DFT results

ordered Sc0.5In0.5N (11-20) (space group P3m1), 3.5 Å thick film by PET-MAD-S 1.6 (machine-learned potential) → surface energy σ 1.4 J/m^2
ordered Hf0.5Ti0.5Si (010) (space group Pmc21), 10.3 Å thick film by DFT (LDA) (remark: doubtful: it includes the strain energy of another functional's geometry) → surface energy σ 2.9 J/m^2
In2AlP3 (010) (space group Cc), 7.0 Å thick film by PET-OMAD-S (machine-learned potential) → surface energy σ 0.7 J/m^2
orthorhombic FeB4 (010), 5.3 Å thick film by DFT-PBEsol (remark: doubtful) → surface energy σ 4.1 J/m^2
VN (11-20) (space group P63mc), 8.9 Å thick film by DFT-PBE (remark: doubtful: it includes the strain energy of another functional's geometry) → surface energy σ 1.5 J/m^2
Al3PAsSb (010) (space group Imm2), 6.2 Å thick film by PBE+D3(BJ) (remark: doubtful: it includes the strain energy of another functional's geometry) → surface energy σ 0.9 J/m^2
In3PAsSb (010) (space group Imm2), 4.4 Å thick film by DFT-PBE (remark: doubtful: it includes the strain energy of another functional's geometry) → surface energy σ 0.3 J/m^2
CoAlO3 (0001) (space group R-3), 4.3 Å thick film by DFT-PBEsol → surface energy σ 1.9 J/m^2
CdSnPBi (space group R3m), (11-20) surface, 6.7 Å film by PET-MAD-S 1.6 (machine-learned potential) → surface energy σ 0.5 J/m^2
TaNb2CN2 (010) (space group Immm), 8.8 Å thick film by PET-OMat-S (machine-learned potential) → surface energy σ 1.1 J/m^2
HfZrPdPtSi2 (space group Pmc21), (010) surface, 15.1 Å film by DFT-PBEsol → surface energy σ 2.5 J/m^2
CoRu (110) (space group P4/mmm), 7.2 Å thick film by MACE-MPA-0 (machine-learned potential) → surface energy σ 2.4 J/m^2
fluorite-type CoSi2 (111) (space group Fm-3m), 9.2 Å thick film by PW91 (remark: doubtful: it includes the strain energy of another functional's geometry) → surface energy σ 1.5 J/m^2
Ruddlesden-Popper Ba2PbO4 (001) (space group I4/mmm), 6.7 Å thick film by revPBE+D3(BJ) (remark: doubtful: it includes the strain energy of another functional's geometry) → surface energy σ 0.8 J/m^2
HfTaNb2N4 (11-20) (space group P3m1), 4.5 Å thick film by PET-MAD-S 1.6 (machine-learned potential) → surface energy σ 2.7 J/m^2
Ta2O5 (010) (space group Cmmm), 6.5 Å thick film by DFT-PBEsol → surface energy σ 0.8 J/m^2
Cd3S2Se (11-20) (space group P-3m1), 3.9 Å thick film by DFT-r2SCAN → surface energy σ 0.5 J/m^2
monoclinic HfO2 (010) (space group P21/c), 5.1 Å thick film by DFT-PBEsol (remark: doubtful: it includes the strain energy of another functional's geometry) → surface energy σ 2.7 J/m^2
TaVP2 (100) (space group Imm2), 4.9 Å thick film by DFT-PBE → surface energy σ 2.7 J/m^2
Cd2HgSSe2 (100) (space group Imm2), 6.4 Å thick film by DFT-r2SCAN (remark: doubtful: it includes the strain energy of another functional's geometry) → surface energy σ 0.4 J/m^2
NbRu2Al (110) (space group Fm-3m), 8.7 Å thick film by DFT-r2SCAN (remark: doubtful: it includes the strain energy of another functional's geometry) → surface energy σ 2.8 J/m^2
PtCu3 (space group Pm-3m), (111) surface, 8.6 Å film by PET-OMAD-S (machine-learned potential) → surface energy σ 1.6 J/m^2
ordered Sr0.5Ca0.5S0.5Te0.5 (11-20) (space group R3m), 8.8 Å thick film by PET-OMAD-S (machine-learned potential) → surface energy σ 0.7 J/m^2
WTiSi2 (010) (space group P-6m2), 8.9 Å thick film by DFT-PBE → surface energy σ 2.1 J/m^2